Computed values

Ge3Si11 [Imm2, no. 44], -1.5% [100] uniaxial strain by Tersoff (force field) -> strain energy 2.048 meV atom⁻¹, axial stress under uniaxial loading (tensile positive) -2.107 GPa
HgZnS2 [P3m1], -0.8% uniaxial strain along [0001] by Stillinger-Weber (force field) -> strain energy 0.411 meV atom⁻¹, axial stress under uniaxial loading (tensile positive) -0.723 GPa
GeSnS2Se2, 2D form, under an in-plane biaxial strain of -1.2% by PBE+D3(BJ) -> strain energy 3.383 meV atom⁻¹, mean normal membrane stress (tension positive) -1.202 N/m
ordered Sn0.25Si0.75O2 [C2/m, no. 12], -3% [010] uniaxial strain by PET-MAD-S 1.6 (machine-learned potential) -> strain energy 13.67 meV atom⁻¹, axial stress under uniaxial loading (tensile positive) -17.15 GPa
3C-SiC [F-43m], +0.5% biaxial strain in the (111) plane by DFT-LDA -> strain energy 0.929 meV atom⁻¹, mean in-plane stress (negative in compression) 3.006 GPa
fluorite-type cobalt disilicide, under biaxial strain of -0.5% in the (111) plane by SevenNet-l3i5 (machine-learned potential) -> strain energy 0.467 meV atom⁻¹, mean in-plane stress (negative in compression) -1.158 GPa
VTa2NbC4 [Pmm2, no. 25], -2.25% axial strain along [100] at fixed cross-section by GGA-PBEsol -> strain energy 10.59 meV atom⁻¹, axial stress under uniaxial loading (tensile positive) -14.38 GPa
ordered Ge0.5Si2.5N4 [Pm, no. 6], +1.2% [001] uniaxial strain by MACE-MPA-0 (machine-learned potential) -> strain energy 1.512 meV atom⁻¹, axial stress under uniaxial loading (tensile positive) 3.751 GPa